First-principles data

Task: estimate the HISS result for a Mg substitutional on Hf neighboring H in an interstitial position in ordered Hf0.5Zr0.5O2 (Pc) (total spin moment of 1 μB in the 0 charge state and 0 μB in the -1 charge state, with a metastable structure in the -1 charge state) (remark: one charge is never the lowest (negative U)).
Answer: offset ΔQ of the potential energy curve minima for charge states 0 and -1 2.91 amu^½ Å and ΔR_max between charge states 0 and -1 0.20 Å